{"compound": "La4Sb2S3", "space_group": "P-3m1", "method": "HSE06+D3(BJ)", "computed E_g^dir [eV]": 1.235, "hole effective mass (harmonic mean over directions) [mₑ]": 0.368, "VRH shear modulus G [GPa]": 12.22, "aggregate Young's modulus Y (VRH) [GPa]": 33.58, "c11 [GPa]": 95.95, "c12 [GPa]": 36.75}